First-principles data

| formula | space group | method | Ru-site V_zz [×10²¹ V/m²] | η of the EFG at Ru | magnitude of the Ru quadrupole coupling constant [MHz] | highest-frequency Ru NQR line [MHz] |
|---|---|---|---|---|---|---|
| HgPuRuO₆ | C2/c, monoclinic | r2SCAN+U | -2.19 | 0.28 | 24.4 | 7.20 |